1. SnGeSi in P3m1, no. 156: DFT (PBEsol) (remark: doubtful) average DOS within approximately ±0.2 eV of the Fermi level 0.045 states/eV per atom